Formula, Case, Method, Remark, Shortest bond from adsorbate O to surface Hf [Å], Shortest bond from adsorbate Si to surface O [Å], "Shortest hydrogen bond (N-H···O, from the surface's H to the acceptor) [Å]", Largest change in Si-O bond length on adsorption [Å], Largest change in C-O bond length on adsorption [Å]
"Si(OEt)4 adsorbed on aminated monoclinic HfO2(001), with 3.8 bridging NH2 and 3.8 bridging OH per nm²", "coverage 0.95 per nm², intact", r2SCAN+rVV10, "the surface is metastable, as it has a lower form", 2.26, 1.75, 1.93, 0.207, -0.013